## F-terminated TiN(111) (a full F monolayer on the sites of the next N layer), Mo(CO)6 adsorbed, at a gas pressure of 10 Pa, in a 0.93 nm² simulation cell
transition-state theory on optB88-vdW//r2SCAN+rVV10 results
remark: not checked against measurements
base-10 logarithm of the equilibrium fractional coverage of the intact adsorbate at 250 °C, without reactions: -8.8

## methylated amorphous SiO2 with 2.8 Si-CH3/nm² and 1.4 OH/nm² (model of SiOCH), dichlorobis(cyclopentadienyl)hafnium adsorbed, at a gas pressure of 10 Pa, in a 1.45 nm² simulation cell
transition-state theory on ωB97M-V//r2SCAN+rVV10 results
remark: not checked against measurements; one patch of a glass that a learned potential made; the slab may have a lower form
base-10 logarithm of the equilibrium fractional coverage of the intact adsorbate at 250 °C, without reactions: -5.9